Calculated properties

Q: What does r2SCAN+U shifted to the HSE06 gap give for CsCoRe2O8 (C2/m, no. 12)?
A: The RI (λ = 589 nm, ⊥ ab plane) is 2.03, the n_b(589 nm) is 2.31 and the index of refraction for a-polarized light (589 nm) is 2.59.

Q: What does r2SCAN shifted to the HSE06 gap give for LaAg3F6 (P21/c, no. 14)?
A: The RI at 589 nm (vibration direction 33° from a) is 1.77, the n_b(589 nm) is 1.78 and the refractive index (589 nm, 11° from c) is 1.80.

Task: estimate the r2SCAN+rVV10 shifted to the HSE06 gap result for Tl3La3NpS8 (R-3m, no. 166).
Answer: n_⊥c (λ = 589 nm) 2.58 and real part of the refractive index for E ∥ c at 589 nm 2.52

Task: estimate the r2SCAN+U shifted to the HSE06 gap result for La3MoO7 (Pmn21).
Answer: index of refraction for a-polarized light (589 nm) 2.30, n_b(589 nm) 1.18 and real part of the refractive index for E ∥ c at 589 nm 2.24

Task: estimate the r2SCAN+U shifted to the HSE06 gap result for CsMnPO3F3 (P21, no. 4).
Answer: RI at 589 nm (vibration direction 32° from a) 1.58, n_b(589 nm) 1.61 and refractive index (589 nm, 42° from c) 1.63

Q: What does r2SCAN shifted to the HSE06 gap give for SrAg5F8 (I-4m2, no. 119)?
A: The n_⊥c (λ = 589 nm) is 0.79 and the real part of the refractive index for E ∥ c at 589 nm is 1.56.

Q: What does r2SCAN+rVV10 shifted to the HSE06 gap give for HgP2 (R3m, no. 160)?
A: The n_⊥c (λ = 589 nm) is 3.40 and the real part of the refractive index for E ∥ c at 589 nm is 3.33.

Q: What does r2SCAN shifted to the HSE06 gap give for MgAlO(AsO4) (C2/c, no. 15)?
A: The n(589 nm) nearly ⊥ bc is 1.69, the refractive index (589 nm, 5° from c) is 1.74 and the n_b(589 nm) is 1.75.

Task: estimate the r2SCAN shifted to the HSE06 gap result for CsRbZnSn (P21/m, no. 11).
Answer: n_b(589 nm) 3.79, refractive index (589 nm, 34° from c) 3.24 and RI at 589 nm (vibration direction 54° from a) 4.49

Q: What does r2SCAN+rVV10 shifted to the HSE06 gap give for (H3O)Ga(H5O2)F5·2H2O (Pc, no. 7)?
A: The n_b(589 nm) is 1.41, the n(589 nm) nearly ⊥ bc is 1.42 and the refractive index (589 nm, 7° from c) is 1.43.

Task: estimate the r2SCAN shifted to the HSE06 gap result for Ba2Fe2OSe2F2 (I4/mmm).
Answer: n_⊥c (λ = 589 nm) 2.25 and real part of the refractive index for E ∥ c at 589 nm 2.08

Q: What does r2SCAN shifted to the HSE06 gap give for LiMnSnS4 (Imma, no. 74)?
A: The index of refraction for a-polarized light (589 nm) is 2.67, the n_b(589 nm) is 2.57 and the real part of the refractive index for E ∥ c at 589 nm is 2.24.

Task: estimate the r2SCAN+rVV10 shifted to the HSE06 gap result for Cs2Hg3I8 (Cm, no. 8).
Answer: n_b(589 nm) 2.21, RI at 589 nm (vibration direction 17° from a) 2.24 and refractive index (589 nm, 37° from c) 2.36

Q: What does r2SCAN+U shifted to the HSE06 gap give for Ba2CuMn(P2O7)2 (P1)?
A: The refractive index n at 4° from [010] (λ = 589 nm) is 1.66, the refractive index (589 nm, nearly ⊥ ab plane) is 1.70 and the n(589 nm) nearly ⊥ bc is 1.74.

Q: What does r2SCAN shifted to the HSE06 gap give for Nb2Co2GaBi (I-42d, no. 122)?
A: The n_⊥c (λ = 589 nm) is 7.20 and the real part of the refractive index for E ∥ c at 589 nm is 6.85.

Q: What does r2SCAN+U shifted to the HSE06 gap give for LiFeSi2O6 pyroxene (P21/c, no. 14)?
A: The refractive index (589 nm, 34° from c) is 1.77, the n_b(589 nm) is 1.79 and the RI at 589 nm (vibration direction 46° from a) is 1.80.